DFT results

According to DFT (r2SCAN), ThTa2O7 (C2/m) (at 300 K) has an intragrain lattice thermal conductivity along a for a grain size of 100 nm of 1.5 W m-1 K-1, an intragranular κ_lat along the b axis (grain size 100 nm) of 4.1 W m-1 K-1 and an intragranular κ_lat along the c axis (grain size 100 nm) of 2.0 W m-1 K-1. At the r2SCAN+rVV10 level, alpha-TiNBr (Pmmn) (at 600 K) shows an intragrain lattice thermal conductivity along a for a grain size of 100 nm of 6.0 W m-1 K-1, an intragranular κ_lat along the b axis (grain size 100 nm) of 4.7 W m-1 K-1 and an intragranular κ_lat along the c axis (grain size 100 nm) of 0.43 W m-1 K-1. According to r2SCAN+rVV10, RhSb3S8 (R-3m) (at 600 K) (remark: metallic, and in good metals electrons carry most of the heat; the lattice part leaves out scattering by electrons, so may be too high) has an intragrain lattice thermal conductivity along a for a grain size of 100 nm of 3.1 W m-1 K-1, an intragranular κ_lat along the b axis (grain size 100 nm) of 3.1 W m-1 K-1 and an intragranular κ_lat along the c axis (grain size 100 nm) of 0.54 W m-1 K-1. According to DFT (r2SCAN), rhombohedral BiZnO3 (R3, rhombohedral) (temp. 300 K) has an intragrain lattice thermal conductivity along a for a grain size of 100 nm of 1.7 W m-1 K-1, an intragranular κ_lat along the b axis (grain size 100 nm) of 1.7 W m-1 K-1 and an intragranular κ_lat along the c axis (grain size 100 nm) of 1.4 W m-1 K-1. At the r2SCAN+U level, orthorhombic Mg3Mn2O8 (Cmce, orthorhombic) (temp. 300 K) shows an intragrain lattice thermal conductivity along a for a grain size of 100 nm of 6.1 W m-1 K-1, an intragranular κ_lat along the b axis (grain size 100 nm) of 4.7 W m-1 K-1 and an intragranular κ_lat along the c axis (grain size 100 nm) of 6.2 W m-1 K-1. At the r2SCAN+rVV10 level, monoclinic Ba3Ag2S4 (C2/m, monoclinic) (temp. 300 K) shows an intragrain lattice thermal conductivity along a for a grain size of 100 nm of 0.74 W m-1 K-1, an intragranular κ_lat along the b axis (grain size 100 nm) of 0.96 W m-1 K-1 and an intragranular κ_lat along the c axis (grain size 100 nm) of 0.83 W m-1 K-1. According to DFT (r2SCAN), monoclinic BaCuCrSe3 (P21/m, monoclinic) (temp. 300 K) has an intragrain lattice thermal conductivity along a for a grain size of 100 nm of 0.98 W m-1 K-1, an intragranular κ_lat along the b axis (grain size 100 nm) of 2.3 W m-1 K-1 and an intragranular κ_lat along the c axis (grain size 100 nm) of 1.1 W m-1 K-1. According to r2SCAN+rVV10, monoclinic MgSnAsP (Cc, monoclinic) (temp. 600 K) has an intragrain lattice thermal conductivity along a for a grain size of 100 nm of 3.1 W m-1 K-1, an intragranular κ_lat along the b axis (grain size 100 nm) of 2.8 W m-1 K-1 and an intragranular κ_lat along the c axis (grain size 100 nm) of 3.3 W m-1 K-1.